First-principles data

formula  symmetry  functional  shear modulus (Hill average) [GPa]  Young's modulus (Hill average) [GPa]  Poisson's ratio (Hill average)  longitudinal speed of sound in a polycrystal [km/s]  transverse speed of sound in a polycrystal [km/s]  elastic Debye temperature [K]
TlGeI3  P21/m  PET-OMat-S (machine-learned potential)  2.69  7.29  0.355  1.520  0.721  69.34